Calculated properties

## GaAl$_{4}$Ni$_{18}$Si (I4/mmm, No. 139)
r2SCAN meta-GGA results
D$_{calc}$: 8.024 g cm⁻³
mean nearest-neighbour distance: 2.472 angstrom
cell length a: 4.975 angstrom
c-axis length: 21.11 angstrom
mean interatomic distance between silicon and its 12 nearest neighbouring atoms: 2.465 angstrom
mean interatomic distance between gallium and its 12 nearest neighbouring atoms: 2.485 angstrom

## Hf8TeSeS2 (Imm2)
r2SCAN meta-GGA results
D$_{calc}$: 11.32 g cm⁻³
mean nearest-neighbour distance: 2.730 angstrom
cell length a: 3.436 angstrom
lattice parameter b: 24.34 angstrom
c-axis length: 5.959 angstrom
mean interatomic distance between selenium and its 6 nearest neighbouring atoms: 2.803 angstrom

## Pt2AuCuPd4 (I4/mmm)
r2SCAN meta-GGA results
D$_{calc}$: 14.89 g cm⁻³
mean nearest-neighbour distance: 2.760 angstrom
cell length a: 5.572 angstrom
c-axis length: 7.733 angstrom
mean interatomic distance between copper and its 12 nearest neighbouring atoms: 2.769 angstrom
mean interatomic distance between palladium and its 12 nearest neighbouring atoms: 2.769 angstrom

## ZrHf$_{5}$Sc$_{2}$N$_{8}$ (I4/mmm, No. 139)
r2SCAN meta-GGA results
D$_{calc}$: 10.69 g cm⁻³
mean nearest-neighbour distance: 2.244 angstrom
cell length a: 6.387 angstrom
c-axis length: 9.031 angstrom
mean interatomic distance between zirconium and its 6 nearest neighbouring atoms: 2.294 angstrom
mean interatomic distance between hafnium and its 6 nearest neighbouring atoms: 2.251 angstrom

## Pb$_{2}$Cs$_{2}$I$_{3}$Br$_{3}$ (Pmc2$_{1}$, No. 26)
HSE06 hybrid DFT results
D$_{calc}$: 4.912 g cm⁻³
mean nearest-neighbour distance: 3.234 angstrom
cell length a: 4.733 angstrom
lattice parameter b: 17.58 angstrom
c-axis length: 10.57 angstrom
average nearest-neighbor distance for bromine atoms: 3.022 angstrom

## Mg3Zn2CdSe3Te3 (Cm)
DFT (PBEsol) results
D$_{calc}$: 4.594 g cm⁻³
mean nearest-neighbour distance: 2.553 angstrom
cell length a: 7.469 angstrom
lattice parameter b: 12.94 angstrom
c-axis length: 7.424 angstrom
cell angle beta (conventional cell): 109.5 °

## CdZn$_{3}$Pt$_{4}$La$_{3}$ (Cm, No. 8)
r2SCAN meta-GGA results
D$_{calc}$: 10.76 g cm⁻³
mean nearest-neighbour distance: 2.739 angstrom
cell length a: 16.35 angstrom
lattice parameter b: 4.148 angstrom
c-axis length: 7.676 angstrom
cell angle beta (conventional cell): 116.9 °

## Sn$_{4}$Ca$_{4}$Sr$_{3}$Ba (Pm, No. 6)
HSE06 hybrid DFT results
D$_{calc}$: 3.970 g cm⁻³
mean nearest-neighbour distance: 3.319 angstrom
cell length a: 8.579 angstrom
lattice parameter b: 5.208 angstrom
c-axis length: 9.691 angstrom
cell angle beta (conventional cell): 90.31 °

## Ge$_{2}$SSe$_{3}$ (P$\bar{1}$, No. 2)
rev-vdW-DF2 results
D$_{calc}$: 5.070 g cm⁻³
mean nearest-neighbour distance: 2.512 angstrom
cell length a: 6.495 angstrom
lattice parameter b: 7.129 angstrom
c-axis length: 7.130 angstrom
mean interatomic distance between germanium and its 6 nearest neighbouring atoms: 2.547 angstrom

## W3SeS4Te (Cm)
HSE06+D3 results
D$_{calc}$: 8.280 g cm⁻³
mean nearest-neighbour distance: 2.439 angstrom
cell length a: 5.569 angstrom
lattice parameter b: 9.651 angstrom
c-axis length: 6.914 angstrom
cell angle beta (conventional cell): 106.9 °

## Hf8NiGe3 (P422)
r2SCAN meta-GGA results
D$_{calc}$: 12.54 g cm⁻³
mean nearest-neighbour distance: 2.727 angstrom
cell length a: 6.548 angstrom
c-axis length: 5.266 angstrom
mean interatomic distance between germanium and its 10 nearest neighbouring atoms: 2.774 angstrom
mean interatomic distance between nickel and its 10 nearest neighbouring atoms: 2.746 angstrom

## WMoSr$_{2}$O$_{6}$ (C2/m, No. 12)
DFT (PBEsol) results
D$_{calc}$: 7.362 g cm⁻³
cell length a: 9.702 angstrom
lattice parameter b: 5.599 angstrom
c-axis length: 5.607 angstrom
cell angle beta (conventional cell): 125.3 °
mean interatomic distance between molybdenum and its 6 nearest neighbouring atoms: 1.998 angstrom

## Sn$_{3}$In$_{5}$Pd$_{6}$ (Cm, No. 8)
r2SCAN meta-GGA results
D$_{calc}$: 8.836 g cm⁻³
mean nearest-neighbour distance: 2.718 angstrom
cell length a: 19.52 angstrom
lattice parameter b: 4.156 angstrom
c-axis length: 7.327 angstrom
cell angle beta (conventional cell): 97.40 °

## GaZnIrFe$_{2}$RuTi$_{2}$ (I2$_{1}$2$_{1}$2$_{1}$, No. 24)
DFT (PBEsol) results
D$_{calc}$: 10.16 g cm⁻³
mean nearest-neighbour distance: 2.553 angstrom
cell length a: 5.924 angstrom
lattice parameter b: 5.924 angstrom
c-axis length: 11.84 angstrom
mean interatomic distance between gallium and its 8 nearest neighbouring atoms: 2.560 angstrom

## SnCoFe$_{7}$Ta$_{3}$ (R3m, No. 160)
DFT (PBEsol) results
D$_{calc}$: 12.07 g cm⁻³
mean nearest-neighbour distance: 2.502 angstrom
cell length a: 4.752 angstrom
c-axis length: 23.45 angstrom
mean interatomic distance between iron and its 6 nearest neighbouring atoms: 2.377 angstrom
mean interatomic distance between cobalt and its 6 nearest neighbouring atoms: 2.418 angstrom

## Hf2ZrNi4Ge2Si2 (Imm2)
r2SCAN meta-GGA results
D$_{calc}$: 9.316 g cm⁻³
mean nearest-neighbour distance: 2.459 angstrom
cell length a: 3.856 angstrom
lattice parameter b: 6.403 angstrom
c-axis length: 12.77 angstrom
mean interatomic distance between zirconium and its 6 nearest neighbouring atoms: 2.789 angstrom